Simulation summary

With r²SCAN+rVV10, we obtain for the (11-20) surface of Si4CGe3 (P3m1, trigonal) (7.4 Å thick film) an ionization energy of 5.10 eV.